Computed values

As3GePSiZn2 (P1, No. 1) by r²SCAN => average distance between Ge and its 4 nearest neighbours 2.413 angstrom
As3Ge2Sn (Cm, No. 8) by r2SCAN+D3(BJ) => average distance between Ge and its 4 nearest neighbours 2.493 angstrom, average distance between Sn and its 4 nearest neighbours 2.623 angstrom
ordered Sn0.75Ge0.25S2 (P1, No. 1) by r²SCAN => average distance between Ge and its 4 nearest neighbours 2.225 angstrom
Ge2P6SiZn3 (C2, No. 5) by HSE06 => average distance between Ge and its 4 nearest neighbours 2.355 angstrom, average distance between Si and its 4 nearest neighbours 2.277 angstrom
Si6CSn3Ge2 (C2) by r²SCAN => average distance between Ge and its 4 nearest neighbours 2.467 angstrom, average distance between Sn and its 4 nearest neighbours 2.555 angstrom
CCa2Ge2Os2 (C2/m, No. 12) by r²SCAN => average distance between Ge and its 4 nearest neighbours 2.547 angstrom
As3Ge2PZn2 (C2, No. 5) by r²SCAN => average distance between Ge and its 4 nearest neighbours 2.415 angstrom
Ge3S4Se4Si (Imm2, No. 44) by r2SCAN+D3(BJ) => average distance between Ge and its 4 nearest neighbours 2.296 angstrom
ordered Sn0.375Ge0.25Si0.375 (Cm, No. 8) by r²SCAN => average distance between Ge and its 4 nearest neighbours 2.536 angstrom, average distance between Sn and its 4 nearest neighbours 2.604 angstrom
SnGeSe3 (P21/c) by r2SCAN+rVV10 => average distance between Ge and its 4 nearest neighbours 2.376 angstrom
GeI2SiTe2 (P-1, No. 2) by r2SCAN+D3(BJ) => average distance between Ge and its 4 nearest neighbours 2.540 angstrom